Ga<sub>2</sub>B<sub>4</sub>As<sub>3</sub>N<sub>3</sub> [P3m1, no. 156] by r²SCAN -> volume per atom 11.6 A^3/atom